DFT results

sinoite (N<sub>2</sub>OSi<sub>2</sub>), missing Si atom, spin-1/2 center with charge -3 and roughly C1 symmetry by HSE → sum of N atomic spin populations 0.96 electrons, sum of O atomic spin populations 0.01 electrons, sum of Si atomic spin populations 0.03 electrons
rutile O<sub>2</sub>Sn [P4<sub>2</sub>/mnm, no. 136], substitutional N on the O site, charge state 0, total spin 1/2, approximate point group C2v by r²SCAN on HSE06 geometries → sum of N atomic spin populations 0.92 electrons, sum of O atomic spin populations 0.10 electrons, sum of Sn atomic spin populations -0.02 electrons
β-N<sub>4</sub>Si<sub>3</sub> [P6<sub>3</sub>/m, no. 176], substitutional Zn on the Si site, charge q = 0, electron spin 1, symmetry ≈ Cs by DD-PBE0 on HSE06 geometries → sum of N atomic spin populations 1.97 electrons, sum of Si atomic spin populations 0.00 electrons, sum of Zn atomic spin populations 0.02 electrons
wurtzite OZn [P6<sub>3</sub>mc, no. 186], substitutional N on the O site, +2 charge state, S = 1/2, symmetry close to Cs by DD-PBE0 on HSE06 geometries (remark: this charge is never the stable one) → sum of N atomic spin populations 0.51 electrons, sum of O atomic spin populations 0.41 electrons, sum of Zn atomic spin populations 0.09 electrons